Computed values

Q: What does LDA give for the (100) surface of Ni3CuAl2 in Cmmm (6.9 Å film)?
A: The density of states within about 0.2 eV of the Fermi level is 0.680 states/eV per atom.

Q: What does GGA-PBEsol give for a (101) slab of La$_{2}$NiAl$_{4}$Ge$_{2}$ in I4/mmm (8.3 Å thick layer)?
A: The density of states within about 0.2 eV of the Fermi level is 0.520 states/eV per atom.

Q: What does OFR2 give for the (001) surface of VNiGe in Pnma (14.0 Å film) (remark: doubtful: it includes the strain energy of another functional's geometry)?
A: The surface energy is 2.15 J/m2.

Task: estimate the GGA-PBEsol result for Cs$_{2}$AlH$_{4}$F in P4/mmm.
Answer: mean electron effective mass 0.52 m_e

Q: What does r²SCAN give for Sc$_{2}$CrSbO$_{8}$ in Cmmm?
A: The lattice constant a is 6.513 Å, the lattice constant b is 6.726 Å and the lattice constant c is 6.156 Å.

Task: estimate the HSE result for a sheet of TiSnS3Se.
Answer: calculated widest gap near the Fermi level 1.216 eV and calculated gap between filled and empty levels 1.216 eV

Task: estimate the r2SCAN+SOC result for the (11-20) surface of Zr2ZnN in R-3m (8.1 Å film) (remark: doubtful: it includes the strain energy of another functional's geometry).
Answer: surface energy 1.93 J/m2

Task: estimate the HSEsol result for WFePd$_{6}$ in P4/mmm (remark: doubtful: the cells may be in different spin or electronic states, so their differences needn't come from the stated change).
Answer: density of states within about 0.4 eV of the Fermi level 0.551 states/eV per atom and spin polarisation near the Fermi level -34.34 %

Q: What does r²SCAN give for a neutral Ag$_\text{Se}$ center in SrScAgSeTe$_{2}$ in Cmcm (vs. pure elements, 36 atoms/cell)?
A: The formation energy is 3.41 eV.

Task: estimate the GGA-PBEsol result for a F$_\text{O}$ center in Ca$_{4}$IrO$_{6}$ in R-3c (on 1 of 24 sublattice sites).
Answer: substitution energy -0.84 eV

Q: What does B3LYP give for TeO$_{2}$ in P2$_{1}$2$_{1}$2$_{1}$?
A: The calculated widest gap near the Fermi level is 4.657 eV and the calculated gap between filled and empty levels is 4.657 eV.
In experiments on TeO2 (amorphous), the optical gap is 3.79 eV (bulk glass).

Task: estimate the SCAN+rVV10 result for CaTi2In4 in I4/mmm.
Answer: density of states within about 0.4 eV of the Fermi level 0.764 states/eV per atom